First-principles data

Compound & Symmetry & Theory & ΔHf [eV atom⁻¹] & experiment \\
\hline
CuBr & Fm-3m & r2SCAN & -0.18 & CuBr (sphalerite, F-43m): formation enthalpy = -25.1 kcal/mol (298 K) \\
lanthanum copper zinc arsenide (LaCuZnAs₂) & #8 & r²SCAN+rVV10 & -0.84 & - \\
wolframite-type gallium tantalate & - & r²SCAN+rVV10 & -2.75 & - \\
SrCr(BO₃)₂ & #2 & r²SCAN+U & -2.67 & - \\